Calculated properties

Q: What does MS0 give for arsenic incorporated on the tellurium sublattice (As_{Te}) (site 1 of 5) in Mg2Cd4SeTe5 in P3m1 (1/15 substitution) (remark: doubtful: the moment doesn't fit the electron count, so bands are partly filled on this k-mesh)?
A: The total spin moment per cell is 0.538 μB and the highest spin moment of any atom is 0.067 μB.

Task: estimate the DFT-PBEsol result for a neutral vacant zinc site (Va_{Zn}) in Fr4ZnP2 in R-3m (28-atom supercell) (remark: doubtful: the moment doesn't fit the electron count, so bands are partly filled on this k-mesh).
Answer: total spin moment per cell 1.457 μB and highest spin moment of any atom 0.503 μB

Q: What does DD-RSH-CAM give for bismuth incorporated on the manganese sublattice (Bi_{Mn}) in Ca2MnO3 in P-3m1 (1/4 substitution) (remark: doubtful)?
A: The total spin moment per cell is 14.02 μB.

Q: What does TASK give for a neutral I vacancy (next to 4 Na and 2 Rb) in RbNa4I5 in C2/m (30-atom cell)?
A: The total spin moment per cell is 1 μB and the highest spin moment of any atom is 0.009 μB.

Task: estimate the r2SCAN+rVV10 result for a neutral fluorine interstitial (F_{i}) in Rb2NaRhBr6 in P-3m1 (30-atom supercell).
Answer: total spin moment per cell 1 μB and highest spin moment of any atom 0.287 μB

Q: What does rVV10 give for a neutral H vacancy in HSbS2 in P-1 (32-atom cell)?
A: The total spin moment per cell is 0.989 μB and the highest spin moment of any atom is 0.204 μB.

Q: What does HSEsol give for a neutral vacant nickel site (Va_{Ni}) (site 3 of 3) in Ni5Si in Cmmm (36-atom supercell) (remark: doubtful)?
A: The total spin moment per cell is 17.57 μB.

Task: estimate the TASK result for arsenic incorporated on the oxygen sublattice (As_{O}) (next to 1 Mo) in CuMoO4-III (1/16 substitution) (remark: not the ground state).
Answer: total spin moment per cell 1 μB and highest spin moment of any atom 0.292 μB

Task: estimate the DFT-PBEsol result for vanadium incorporated on the tin sublattice in wurtzite-stannite Ag2HgSnS4 (1/4 substitution).
Answer: total spin moment per cell 0.926 μB and highest spin moment of any atom 0.748 μB

Q: What does DFT-r2SCAN give for gallium incorporated on the silicon sublattice (Ga_{Si}) (site 2 of 2) in ZrTiPt2Si2 in P-4m2 (1/8 substitution) (remark: doubtful: the moment doesn't fit the electron count, so bands are partly filled on this k-mesh)?
A: The total spin moment per cell is 0.793 μB and the highest spin moment of any atom is 0.220 μB.

Q: What does DFT-r2SCAN give for cobalt incorporated on the chromium sublattice (Co_{Cr}) in CrAu6In in P4/mmm (1/4 substitution) (remark: not the ground state)?
A: The total spin moment per cell is 14.78 μB and the highest spin moment of any atom is 4.005 μB.

Task: estimate the PBEsol+SOC result for As substituting for Se in CeSeH in P63/mmc (1 in 8).
Answer: total spin moment per cell 6.481 μB, highest spin moment of any atom 0.786 μB and maximum magnitude of the site-projected orbital moment 0.774 μB

Task: estimate the r2SCAN+rVV10 result for manganese incorporated on the silver sublattice (Mn_{Ag}) in Na2AgSbCl6 in R3 (1/4 substitution).
Answer: total spin moment per cell 4 μB and highest spin moment of any atom 4.423 μB

Q: What does DFT-PBEsol give for copper incorporated on the zinc sublattice (Cu_{Zn}) (next to 4 Se) in ordered ZnS0.25Se0.75 in P-4m2 (1/16 substitution) (remark: doubtful)?
A: The total spin moment per cell is 0.274 μB and the highest spin moment of any atom is 0.081 μB.

Task: estimate the DFT-PBEsol result for tin incorporated on the yttrium sublattice (Sn_{Y}) (site 1 of 2) in cubic Y2O3 in Ia-3 (1/16 substitution).
Answer: total spin moment per cell 0.926 μB and highest spin moment of any atom 0.201 μB

Task: estimate the DFT (LDA) result for aluminum incorporated on the mercury sublattice (Al_{Hg}) in Rb6HgS4 in P63mc (1/4 substitution) (remark: doubtful: the moment doesn't fit the electron count, so bands are partly filled on this k-mesh).
Answer: total spin moment per cell 0.556 μB and highest spin moment of any atom 0.009 μB

Task: estimate the DFT-PBEsol result for neutral interstitial antimony (Sb_{i}) in Ga5Al2As6Sb in R3m (42-atom supercell) (remark: doubtful: it relaxed to a cell whose proportions differ from the given one's by over 8%).
Answer: total spin moment per cell 0.500 μB and highest spin moment of any atom 0.089 μB

Task: estimate the DFT-r2SCAN result for Ag substituting for Ge in K2MnGeF6 in R-3 (1 in 4).
Answer: total spin moment per cell 19 μB and highest spin moment of any atom 4.304 μB

Q: What does DFT-PBEsol give for lithium incorporated on the zinc sublattice (Li_{Zn}) (next to 5 Pd, 1 Ti and 8 Zn) in TiPd2Zn3 in P4mm (1/12 substitution) (remark: doubtful)?
A: The total spin moment per cell is 2.394 μB.

Q: What does DFT-r2SCAN give for iron incorporated on the vanadium sublattice (Fe_{V}) in wolframite-type InVO4 (1/4 substitution)?
A: The total spin moment per cell is 3 μB and the highest spin moment of any atom is 2.307 μB.

Task: estimate the DFT-PBEsol result for W substituting for Mo in VMoO5 in P4/n (1 in 4) (remark: doubtful).
Answer: total spin moment per cell 2.146 μB

Task: estimate the DFT (LDA) result for phosphorus incorporated on the oxygen sublattice (P_{O}) (site 1 of 4) in Sr2GeO4 in P21/c (1/16 substitution).
Answer: total spin moment per cell 1 μB and highest spin moment of any atom 0.586 μB

Q: What does DFT-HSE06 give for a neutral hydrogen interstitial (H_{i}) in CoNiCr4S8 in I-4m2 (28-atom supercell) (remark: doubtful)?
A: The total spin moment per cell is 15 μB and the highest spin moment of any atom is 2.932 μB.

Q: What does DFT-PBEsol give for a neutral Cd vacancy in KCdCO3F in P-6c2 (42-atom cell) (remark: doubtful)?
A: The total spin moment per cell is 2 μB.